Computed values

According to PBEsol ΔSCF on r2SCAN+rVV10 geometries, an In atom (in C10H14InO4; bonded to 4 O, and to 2 O of the surface) of the adsorbed product of the step O-H* + In(acac)3 → O-In(acac)2* + Hacac on amorphous InGaZnO4 with 6.9 OH per nm² (coverage 0.86 per nm²) (remark: not checked against measurements; one small patch, and a learned potential made the glass; the surface is metastable, as it has a lower form; the product may have lower forms) has a core-level In 3d5/2 binding-energy shift (relative to In bonded to 6 O in gaseous In(acac)3) of -0.36 eV.